First-principles data

Task: estimate the the study of adsorption in HSE06+D4 (starting from r2SCAN+rVV10's structures) result for the copper tetracyanonickelate (001) surface (Cmcm).
Answer: adsorption energy of CO by HSE06+D4 -0.17 eV